CuPd (Pm-3m), in tension along [111], other stresses relaxed; DFT-r2SCAN (remark: past the first instability in r2SCAN); ε_trans (⊥ load, ⊥ [11̄0]) at ε_axial = +10% -2.5 %; ε_trans (⊥ load, ⊥ [11̄0]) at ε_axial = +12.5% -3.1 %; ε_trans (⊥ load, ⊥ [11̄0]) at ε_axial = +15% -3.6 %; ε_trans (⊥ load, ⊥ [11̄0]) at ε_axial = +17.5% -4.2 %; ε_trans (⊥ load, ⊥ [11̄0]) at ε_axial = +20% -4.8 %; ε_trans (⊥ load, ⊥ [11̄0]) at ε_axial = +22.5% -5.4 %
amorphous In-Zn mixed oxide with a molar In-to-Zn ratio of 1:1, H atom (neighbours Zn at 1.65 Å (which has 3 O), In at 1.97 Å (5 O); nearest O at 2.69 and 2.82 Å) at an O vacancy holding one H (charge +1; as H on metal; the missing O was bonded to 3 In and 1 Zn; nearest metals Zn at 1.8 Å, In at 2.2 Å, In at 2.3 Å, In at 2.8 Å and In at 2.9 Å); DFT-r2SCAN (remark: such values missed their lab check, which had only other elements; a learned potential made the glass); electric quadrupole coupling constant C_Q of the ²H nucleus 0.044 MHz; EFG tensor asymmetry 0.83
wurtzite gallium nitride (P6₃mc), defect pair of a B-for-Ga substitution and a Li-for-Ga substitution, charge -1, spin 1/2, about C1 symmetry, nucleus: Ga with 4 N at 1.92 to 2.02 Å, 2.02 Å from the atom with the most spin; r2SCAN on HSE06 geometries; ⁶⁹Ga quadrupole coupling constant 18.7 MHz; net spin within the atom's Voronoi cell -0.007 electrons
Si(001)/SiO₂/HfO₂ structure with lanthanum incorporated in the gate dielectric, O atom (bonded to 1 P at 1.65 Å and 1 Si at 1.66 Å with an angle of 147°; bonded to the added P; at the Si/SiO2 interface at the channel's lower face) at a Si dangling bond (backed by two Si and one O) with P in place of the Si (charge 0; 0.3 Å into the Si from the Si/SiO2 interface at the channel's lower face) in a stack; DFT-HSE06 (remark: one small model of the interface); IAO partial charge on O in the ground state -0.85 e
TiO₂:La,Li (rutile, 2 La_Ti + 2 Li_i in 8 f.u.), space group P1, lowest-energy configuration sampled, fully relaxed at zero pressure, a ≤ b in the parent rutile frame; r2SCAN+rVV10 (remark: not checked against measurements; the rutile cell is partly reconstructed; another form of the cell is lower in this method); unit cell parameter a 5.068 Å; b 5.093 Å; unit-cell edge length c 3.232 Å; V/f.u. 39.96 Å3; maximum deviation of the cell angles from 90° 11.8 degrees
amorphous indium gallium zinc oxide with an atomic ratio of In:Ga:Zn = 1:3:6, Ga atom (neighbours O at 1.81, 1.83, 1.86 and 1.94 Å; nearest metal Zn at 3.17 Å; 5.26 Å from the defect) at an O vacancy holding one H (charge 0; as H on metal; the missing O was bonded to 1 Ga and 3 Zn; nearest metals Zn at 1.8 Å, Zn at 2.0 Å, Ga at 2.2 Å, Zn at 2.5 Å and Zn at 3.2 Å); HSE06 on r2SCAN geometries (remark: a learned potential made the glass; this form is never the stable one in HSE06); s-projected atomic spin population (PAW sphere) 0.008 electrons; p-projected spin density integrated over the atomic PAW sphere 0.010 electrons; d-projected spin population within the atomic PAW sphere 0.002 electrons
aqueous cleavage of the In-O bond of In(OH)2(H2O)-OGa(OH)2(H2O) (a cluster model of an oxide of In, Ga, Zn or Sn, such as IGZO or ITO) by HF with H3O⁺, explicit solvation by 3 extra waters, 1 molar etchant in preassociated form, bond from metal to entering group formed first; ωB97M-V/C-PCM//B3LYP-D4 (remark: this method missed its lab check; the metal has fewer neighbors than in many solids, so may react far more easily than its film; the metal may hold too few waters; ωB97M-V's barriers on metals are below measured ones; forms with a further bridge, which can be much lower, were left out); activation free energy at 25 °C (largest rise from the reactants or any earlier minimum) 42.1 kJ mol⁻¹; common logarithm of the transition-state theory (TST) rate per bond per second with 1 molar pre-associated etchant at 25 °C 5.4
adsorbed Ni(CO)₄ on the silicon-terminated (111) surface of NiSi₂ already bearing 5.2 CH₃ per square nanometer, 1.15 nm² surface supercell; RPBE//rev-vdW-DF2 (remark: the same calculation in rev-vdW-DF2 missed its lab check on clean surfaces); surface binding energy of the adsorbate, Eb (negative if bound) 0.33 eV; adsorption energy relative to that on the clean surface (positive = destabilized) 0.13 eV
amorphous indium gallium zinc oxide with an atomic ratio of In:Ga:Zn = 2:1:3, metal atom (of those within 4 Å) whose 1s level changes most at an O vacancy (charge +2); LAK on r2SCAN geometries (remark: such values missed their lab check; a learned potential made the glass; some sites include a lasting rearrangement of the glass); mean abs(C_Q) of ⁶⁷Zn for 17 sites with Zn as that atom 34.5 MHz; lowest absolute value of C_Q(⁶⁷Zn) across 17 Zn-occupied sites 16.2 MHz; 17-site maximum of the magnitude of C_Q = eQV_zz/h for Zn-67 where the atom in question is Zn 59.2 MHz; 1σ width of the distribution of zinc-67 quadrupolar coupling (C_Q) magnitudes over 17 Zn sites 14.2 MHz; magnitude of the ⁶⁷Zn quadrupole coupling constant C_Q (e²qQ/h), mean of 5 sites bonded to 3 O 49.8 MHz; magnitude of the ⁶⁷Zn quadrupole coupling constant C_Q (e²qQ/h), mean of 11 sites bonded to 4 O 29.1 MHz
reaction 5 TiCpCl3(g) + 7 SiH3CH3(g) → Ti5Si3(s) + 5 CpH(g) + 7/2 C2H4(g) + 4 SiH3Cl(g) + 11 HCl(g); ωB97M-V with measured sublimation enthalpies and rev-vdW-DF2's formation energy of the solid (remark: this method missed its lab check); reaction enthalpy at 298 K 16.30 eV
pristine Cu(111), surface Cu atom (bonded to 9 Cu, and to O of the adsorbate; 0.1 Å above the adsorbate-free surface's top heavy atom; one of 2 alike) beside intact adsorbed SiMe2(OMe)2, areal coverage of 1.14 per square nanometer; r2SCAN ΔSCF on r2SCAN+rVV10 geometries (remark: its lab check passed, but had no case like this); Cu 2p3/2 binding energy (referenced to the Fermi level, calibrated to one measured line) 932.46 eV; ΔBE(Cu 2p3/2) vs. the substrate peak -0.34 eV; initial-state contribution to the Cu 2p3/2 core-level shift relative to the substrate peak -0.42 eV; final-state contribution to the Cu 2p3/2 core-level shift relative to the substrate peak 0.08 eV
AlH2(N(CH3)2) adsorbed on Al/Cu-terminated η2-CuAl(001) (axes b < c < a); r2SCAN+rVV10//rev-vdW-DF2 (remark: the same calculation in rev-vdW-DF2 missed its lab check on binding energies); G_ads (harmonic), 10 Pa, 200 °C -1.47 eV; G_ads (harmonic), 10 Pa, 300 °C -1.19 eV; G_ads (harmonic), 10 Pa, 400 °C -0.91 eV
gaseous Mg(EtCp)(OH), name: (ethylcyclopentadienyl)(hydroxo)magnesium; binary-encounter-Bethe (BEB) theory on G0W0 levels//ωB97X-D3(BJ) (remark: not checked against measurements); total EI cross section (10 eV) 0.482 Å²; total EI cross section (12 eV) 1.49 Å²; total EI cross section (15 eV) 3.86 Å²; total EI cross section (20 eV) 8.71 Å²; total EI cross section (30 eV) 15.7 Å²; total EI cross section (50 eV) 21.2 Å²
bare Al(111), Zn atom (bonded to 7 Al of the surface) of the adsorbed product of the step ZnEt* → Zn* + Et* (earlier: ZnEt2 dissociates at its bond to Et), coverage 0.91 per nm²; r2SCAN ΔSCF on r2SCAN+rVV10 geometries (remark: its lab check passed, but had no case like this; its calibration, in a metal, may not carry over; the product may have lower forms); Zn 2p3/2 binding energy (referenced to the Fermi level, calibrated to one measured line) 1021.58 eV
fluorinated α-Al₂O₃(0001) with 10.2 F/nm², ligand transfer F* + GaCl3 → Cl* + GaFCl2, which hands Cl to a top Al atom (originally bonded to 2 O and 2 F), surface unit cell of 1.37 nm²; rev-vdW-DF2//r2SCAN+rVV10 (remark: r2SCAN+rVV10 missed its lab check on barriers; a higher saddle may lie on the way; a more strongly bound state lies off this path; the starting site has a lower form); overall barrier height with desorption, max(Ej − Ei) for state j after state i 1.45 eV
amorphous indium gallium zinc oxide with an atomic ratio of In:Ga:Zn = 4:2:3, In atom (bonded to 6 O; 2.52 Å from the defect) at an O vacancy with one H 2.2 Å away (charge -1; as H on metal; the missing O was bonded to 2 In and 2 Ga; the metals nearest to the vacant site are In at 1.5 Å, Zn at 1.7 Å, In at 2.3 Å, Ga at 2.8 Å and Ga at 3.7 Å); DFT-r2SCAN (remark: such values missed their lab check, which had only other elements; a learned potential made the glass; metals trap two of the electrons, and in HSE06 such forms are almost never as stable as charge +1); ¹¹⁵In quadrupolar coupling constant C_Q -139 MHz; EFG tensor asymmetry 0.39
pristine C54 TiSi₂(001), surface Si atom (bonded to 3 Si and 4 Ti, and to Al of the adsorbate; 0.5 Å below the adsorbate-free surface's top heavy atom) beside reacted AlMeCl2 (inserted into a surface bond), areal coverage of 0.64 per square nanometer; r2SCAN on r2SCAN+rVV10 geometries (remark: the thin slab distorts; the surface is metastable, as it has a lower form; other products may be lower); Bader effective charge of silicon in the ground state -0.92 e; final-state Bader charge of Si, including the core-hole charge -1.84 e
gaseous Pt(OH)(Me-amd), name: (N,N'-dimethylacetamidinato)(hydroxo)platinum; binary-encounter-Bethe (BEB) theory on G0W0 levels//ωB97X-D3(BJ) (remark: not checked against measurements); kiz (Maxwellian, Te = 2 eV) 1.3e-15 m³/s; kiz (Maxwellian, Te = 3 eV) 8e-15 m³/s; kiz (Maxwellian, Te = 5 eV) 4.2e-14 m³/s; kiz (Maxwellian, Te = 10 eV) 1.9e-13 m³/s
amorphous Ga-Zn mixed oxide with a molar Ga-to-Zn ratio of 1:5, O atom (bonded to 1 Ga and 3 Zn; 3.66 Å from the defect) at interstitial H (charge +1; as a hydroxyl; nearest metals Zn at 2.3 Å, Zn at 2.4 Å, Zn at 2.4 Å, Ga at 2.6 Å and Zn at 3.1 Å); DFT-r2SCAN (remark: such values missed their lab check; a learned potential made the glass; includes a lasting rearrangement of the glass); electric quadrupole coupling constant C_Q of the O-17 nucleus 2.11 MHz; EFG tensor asymmetry 0.83
Si-C bond scission of Si(OH)₃-CF₃ by water in aqueous solution (cluster model of an as-made or plasma-exposed low-k film), model with 3 extra explicit waters, reacting associatively in pure water; ωB97M-V/C-PCM//B3LYP-D4 (remark: this method missed its lab check); activation free energy at 25 °C (largest rise from the reactants or any earlier minimum) 100.6 kJ mol⁻¹; log10 of the per-bond transition state theory rate in s⁻¹ at 25 °C in pure H2O -4.8
amorphous indium gallium zinc oxide with an atomic ratio of In:Ga:Zn = 1:2:1, O atom (bonded to 2 In and 1 Ga; 2.66 Å from the defect) at an O vacancy (charge +2; the missing O was bonded to 2 In, 1 Ga and 1 Zn; nearest metals Ga at 2.1 Å, In at 2.3 Å, Zn at 2.6 Å, In at 3.1 Å and Zn at 3.3 Å); DFT-r2SCAN (remark: not checked against measurements; a learned potential made the glass; without the cell's charged background, about 0.2 eV higher per unit of positive charge; with the core hole its sign may differ); ΔEB(O 1s, initial state) with respect to the pristine-film O average 0.14 eV; defect-induced initial-state shift in the O 1s binding energy of the same atom 0.27 eV
m-hafnium oxide, defect pair of an Y-for-Hf substitution and the Cu interstitial, charge +1, spin 1/2, about C1 symmetry, nucleus: O with 1 Cu at 1.91 Å, 2 Hf at 2.10 to 2.18 Å and 1 Y at 2.26 Å, 1.91 Å from the atom with the most spin; PBEsol on HSE06 geometries; ¹⁷O Fermi contact term -33.4 MHz; anisotropic part b of the ¹⁷O hyperfine interaction (A∥ = a_iso + 2b) -18.6 MHz; e²qQ/h for ¹⁷O -4.19 MHz; net spin within the atom's Voronoi cell 0.113 electrons
β-Si₃N₄(0001) slab with 6.0 NH₂ and 6.0 NH surface sites per nm², reaction Ta-N-H* + TiCl4 → Ta-N-TiCl3* + HCl (next cycle's ligand exchange; following N-H* + TaCl5 → N-TaCl4* + HCl and then N-TaCl4* + NH3 → N-TaCl3(NH2)* + HCl and then N-TaCl3(NH2)* + NH3 → N-TaCl2(NH2)2* + HCl and then N-TaCl2(NH2)2* + NH3 → N-TaCl(NH2)3* + HCl and then N-TaCl(NH2)3* + NH3 → N-Ta(NH2)4* + HCl; the grafted Ta is bonded to one NH of the surface), 1.50 nm² surface cell; HSE06-D3(BJ)//r2SCAN+rVV10 (remark: r2SCAN+rVV10 missed its lab check on barriers; a higher saddle may lie on the way; the saddle covers only a later part of the step; the saddle covers only part of the step); reverse activation energy relative to the adsorbed products 0.06 eV
gaseous BCl2(NSi2H6), name: dichloro(disilylamino)borane; G0W0@ωB97X-D3(BJ)//ωB97X-D3(BJ); ionisation energy of occupied level 7, counted from the highest, degenerate levels grouped 13.1 eV; ionisation energy of occupied level 8, counted from the highest, degenerate levels grouped 13.1 eV; ionisation energy of occupied level 9, counted from the highest, degenerate levels grouped 13.1 eV; ionisation energy of occupied level 10, counted from the highest, degenerate levels grouped 14.4 eV; ionisation energy of occupied level 11, counted from the highest, degenerate levels grouped 15.4 eV; ionisation energy of occupied level 12, counted from the highest, degenerate levels grouped 16.6 eV
gaseous YCl3(thf), name: trichloro(tetrahydrofuran)yttrium; PBE0-D3(BJ)//ωB97X-D3(BJ) (remark: not checked against measurements); first vertical ionization energy 10.11 eV; ionization energy (adiabatic) 9.49 eV; adiabatic electron affinity EA_ad 0.38 eV; vertical electron detachment energy of the anion 1.16 eV
gallium antimonide-I, Mn-for-Ga substitution, charge state -1, 5 unpaired electrons, free-carrier scattering neglected, defect concentration 1 × 10²⁰ cm⁻³, T = 300 K, RTA; PBEsol (partly with r2SCAN force constants) + T-matrix and Boltzmann transport (remark: the same calculation in r2SCAN missed its lab check on dopants that give free carriers; the defect's scattering is probably a little low; leaves out scattering by the defect's spin or reorientation; the host's gap nearly or wholly closes in this functional); vibrational frequency below which modes carry 50% of the phonon heat flux 0.96 THz; phonon mean free path at 50% cumulative thermal conductivity 320 nm
a shorted capacitor of polar (Pca21) Hf0.5Zr0.5O2 (001) between W(110) electrodes, 8 cation planes thick, ordered alloy, bcc W strained to fit the film, abrupt single-domain model, polarization counted from cubic fluorite, with 1/6 O added for each outermost cation at its top interface, at the bottom electrode; PBEsol on r2SCAN+rVV10 geometries (remark: the same calculation in r2SCAN+rVV10 missed its lab check; includes any change in the interface's bonding); switching-induced shift of the electron injection barrier (P away from minus toward the electrode) -0.42 eV
the reaction Pt(cod)* + O* → Pt* + cyclo[CH(O)CH2CH2CHCHCH2CH2CH]* on Pt(111), cod: 1,5-cyclooctadiene; harmonic transition-state theory on r2SCAN+rVV10//rev-vdW-DF2 (remark: the same calculation in rev-vdW-DF2 missed its lab check on barriers; the saddle is only one stage's, and another may be higher; DFT didn't follow the whole path); lg(kf/s⁻¹) at 200 °C, site-normalised, unit coverages -15.0; lg(kf/s⁻¹) at 300 °C, site-normalised, unit coverages -10.3; lg(kf/s⁻¹) at 400 °C, site-normalised, unit coverages -7.1; base-10 logarithm of the per-site reverse rate constant in s⁻¹ at 300 °C and unit coverages 1.9
zinc-blende GaP (F-43m), P on Ga's site, net spin 1 μB at charge +1 and 0 μB at charge 0; DFT-HSE06; mass-weighted structural difference ΔQ = (Σ mi ΔR_i²)^½ between charge states +1 and 0 7.05 amu^½ Å; maximum ionic displacement between the +1 and 0 charge states 1.14 Å
Hf₂Si₂O₅N₂ (amorphous), reaction Si-N + HCl → Si-Cl + H-N of one molecule with one Si-N bond, averaged over 3 representative bonds; rev-vdW-DF2 on r2SCAN+rVV10 geometries (remark: the same calculation in r2SCAN+rVV10 missed its lab check on reaction energies; a learned potential made the glass; the search is unsure in glasses with a metal; many such bonds gave no path; at some sites the attacked bond doesn't fully break); product-state energy with the free molecule plus empty glass as the zero of energy (negative = more stable) 0.87 eV
Si(110) with a single hydrogen atom chemisorbed on each first-layer silicon atom, etch step (*Si)(*SiH)2Si• + CCl4(g) → (*Si)(*SiH)2SiCl + CCl3(g) (the dangling bond taking Cl from CCl4), 1.25 nm² supercell; r2SCAN+rVV10; r(Si–Cl) (newly formed bond, product) 2.09 Å
cubic yttrium oxide, Bi-for-Y substitution, 6-fold O-coordinated Y site, mean distance 2.28 Å, total magnetic moment 1 μB for q = +1 and 0 μB for q = 0; HISS + one-dimensional multiphonon theory with HSE06 coupling (remark: one charge is never the lowest (negative U); the host also self-traps holes; such values missed their lab check badly, and real capture can be far faster); direct MPE hole capture cross section at 300 K (initial charge 0) 2.9e-18 cm²